Simulation summary

HISS predicts that Na<sub>3</sub>ErCl<sub>6</sub> [P2<sub>1</sub>/c] has a net magnetic moment μ of 0.30 Bohr magnetons per atom.
vdW-DF-cx gives the (010) surface of Rb5H3Cl2 [C2/m] (4.3 Å film) (remark: doubtful: it includes the strain energy of another functional's geometry) an E<sub>surf</sub> of 0.27 J/m2.
DFT-PBEsol gives neutral interstitial hydrogen (H<sub>i</sub>) in Y<sub>8</sub>As<sub>3</sub>PS<sub>3</sub> [R-3m] (30-atom supercell, elemental reference states) a defect formation energy of -0.63 eV.
DFT (LDA) predicts that rock-salt quicklime [Fm-3m] has a calculated width of the largest electronic gap close to E<sub>F</sub> of 3.459 eV and a calculated E<sub>LUMO</sub> − E<sub>HOMO</sub> of 3.459 eV. As measured, CaO (Fm-3m) has a band gap of 6.9 eV (direct, from optical data).